First-principles data

Mo_Rh defect 5.2 Å below the Rh(110) surface by rev-vdW-DF2 => height of Mo above the clean surface's top atoms -5.23 Å, displacement of Mo from the lattice site 0.00 Å, distance from Mo to the nearest Rh 2.63 Å, Bader charge of Mo 0.98 e, largest displacement of a host atom 0.05 Å